Computed values

In3GaP3Sb [R3m]
functional: PBEsol
average volume per atom: 26.1 A^3/atom